[DFT-PBEsol] TiV2NbO8 in Cmm2, Re substituting for Nb, 1 in 4 (remark: doubtful: the cell isn't fully relaxed): substitutional energy = 3.7 eV
[DFT-r2SCAN] Y4Cu2ZnGa in R-3m, Ge substitutional on Ga, 1 out of 4: substitutional energy = -0.5 eV
[DFT-r2SCAN] V6MnIn in Pm-3, Cu substituting for Mn, 1 in 4: substitutional energy = 0.1 eV
[PET-OMat-S (machine-learned potential)] Au7Al5 in C2/m, Si substituting for Al (12-fold site), 1 in 15: substitutional energy = 1.0 eV
[DFT (LDA)] 4H-SnS2 in P63mc, Pt substituting for Sn, 1 in 8 (remark: doubtful: it includes the strain energy of another functional's geometry): substitutional energy = -0.2 eV
[PET-OMat-S (machine-learned potential)] Hf2MoRu in P4/mmm, Ni substituting for Ru, 1 in 8: substitutional energy = 0.5 eV
[DFT-r2SCAN] CdIn4P4S in R3m, Ge substitutional on In (site 4 of 4), 1 out of 16: substitutional energy = 1.5 eV
[DFT (LDA)] zinc-blende ZnTe, Zr substitutional on Zn, 1 out of 16 (remark: doubtful: it includes the strain energy of another functional's geometry): substitutional energy = 1.5 eV
[DFT-HSE06] CdIn4Sb4S in Cm, Ge substituting for Sb (site 4 of 4), 1 in 12 (remark: doubtful: it includes the strain energy of another functional's geometry): substitutional energy = 1.3 eV
[SevenNet-l3i5 (machine-learned potential)] PdIn in Pm-3m, Hf substitutional on In, 1 out of 16: substitutional energy = -0.8 eV
[SevenNet-l3i5 (machine-learned potential)] Sr4PdZn3 in Pmm2, Au substitutional on Zn (site 3 of 3), 1 out of 12: substitutional energy = -1.2 eV
[DFT-PBEsol] InGaZnO4 in R3m, Br substituting for O (next to 3 Ga), 1 in 28: substitutional energy = 5.4 eV
[DFT-r2SCAN] CuInTe2 in I-42d, Pb substituting for In, 1 in 8: substitutional energy = 0.9 eV
[DFT-HSE06] Ga2AlBP4 in P3m1, Si substitutional on P (next to 1 Al and 3 Ga), 1 out of 16: substitutional energy = 2.2 eV
[DFT-r2SCAN] Hf5Zr2C3N4 in Cm, Sn substitutional on Zr (next to 3 C and 3 N), 1 out of 6: substitutional energy = 6.2 eV
[DFT-HSE06] Y3Pt2Si3 in Cmcm, As substitutional on Si (9-fold site), 1 out of 18: substitutional energy = -0.7 eV
[DFT-PBEsol] CsRbBr2F2 in I4mm, Ba substitutional on Rb, 1 out of 5: substitutional energy = -2.6 eV
[MS1] CoNi2Ga6 in P-3m1, Au substituting for Ni, 1 in 8 (remark: doubtful: it includes the strain energy of another functional's geometry): substitutional energy = 0.2 eV
[r²SCAN+D3(BJ)] TaW3S5Se3 in Pm, vanadium substitutional on W (next to 2 S and 4 Se), 1 out of 6: substitutional energy = -0.3 eV
[SevenNet-l3i5 (machine-learned potential)] MgSc2InN in P4/mmm, C substitutional on N, 1 out of 8: substitutional energy = 2.4 eV
[BEEF-vdW] Ca3IrNi6B2 in C2/m, C substitutional on B, 1 out of 6 (remark: doubtful: it includes the strain energy of another functional's geometry): substitutional energy = 0.9 eV
[DFT (LDA)] SrCo3Ge2 in P6/mmm, As substitutional on Ge, 1 out of 12 (remark: doubtful: it includes the strain energy of another functional's geometry): substitutional energy = -0.3 eV
[vdW-DF-cx] InGa4N5 in Imm2, C substitutional on N (next to 2 Ga and 2 In), 1 out of 15 (remark: doubtful: it includes the strain energy of another functional's geometry): substitutional energy = 3.6 eV
[DFT-r2SCAN] HfTi3C3N in R3m, Bi substituting for Hf, 1 in 4: substitutional energy = 8.5 eV